Calculations on the reaction Al-O + H2 → Al-H + H-O of one molecule with one Al-O bond in amorphous Al3O3N network (at one 1.79 Å bond picked as typical, with the attacked Al bonded to 2 O and 2 N, and the leaving O to 3 Al at angles of 119° and 139° to the bond, at the transition state) with r²SCAN+rVV10 (remark: a learned potential made the glass; other bonds change too; the attacked bond doesn't fully break) yield a Bader charge on Al at the site of attack of 2.43 e, a Bader charge on the leaving O atom of -1.57 e, an atoms-in-molecules (AIM) net charge of the molecule's attacking hydrogen of -0.76 e and a transferred-H Bader charge of 0.64 e.